| Compound | Space group | System | measured | Theory | Result |
|---|---|---|---|---|---|
| S2 Sb2 Sn1 Te2 | R-3m | neutral tin-on-tellurium antisite defect (Sn_{Te}), 28 atoms per supercell, pure elements as reference | - | PET-OMat-S (machine-learned potential) | defect formation energy -0.82 eV |
| RbSbF6 | R-3 | (11-20) surface, 11.6 Å film | - | r2SCAN | electron affinity 3.87 eV |
| Bi3 Cu4 S8 Sb1 | Pm | - | - | PBEsol | volume 20.9 Å³ per atom |
| ordered Hg0.8Zn0.2Se | R3m | - | - | PBEsol | lattice constant a 4.264 Å; lattice constant c 52.49 Å; density 7.612 g/cm³; mean distance to the nearest neighbour 2.589 Å; shortest distance between two atoms 2.439 Å |
| (0001) C40 VSi2 surface | - | slab thickness = 6.4 Å | VSi2 (P6222): work function = 3.2 eV (298 K) | PW91 | work function 4.16 eV |
| Bi1 K1 Rb2 | F-43m | - | - | PBE0 | computed band gap 1.33 eV |
| C4 Si3 Ta1 | Cm | neutral carbon vacancy (V_{C}) (site 3 of 4), 24 atoms per supercell, pure elements as reference | - | PET-OMAD-S (machine-learned potential) | defect formation energy -0.36 eV |
| Hf1 Se1 Te3 Zr1 | P3m1 | substitutional arsenic impurity at the tellurium site (As_{Te}) (site 2 of 6), substituted fraction x = 1/18 | - | PBE+D3(BJ) | density of states within about 0.4 eV of the Fermi level 0.297 states/eV per atom |
| (11-20) Al1 Cu2 In1 O4 surface | P-3m1 | slab thickness = 4.7 Å | - | PBE | computed smallest direct gap 0.383 eV |
| Mo1 Re1 S2 Te2 | Cm | atomically thin sheet, 1 ML | - | PBE+D3(BJ) | density of states within about 0.2 eV of the Fermi level 0.513 states/eV per atom |
| Au1 Li1 O1 | I4/mmm | - | - | HSE06+D3(BJ)-ATM | computed smallest direct gap 2.696 eV |
| (11-20) ordered Zn0.5Cd0.5Se surface | R3m | slab thickness = 6.2 Å | - | HSE06@PBE | ionization potential 6.25 eV |